Simulation summary

Formula & Symmetry & Method & Lowest ω_opt(Γ) (< 0 if imaginary) [cm^-1] \\
\hline
Ti2NbAl5 intermetallic & P4/mmm, #123 & PET-OMAD-S (machine-learned potential) & 149.9 \\
titanium molybdenum carbide (TiMoC) & I4_1md, #109 & r2SCAN & 174.8 \\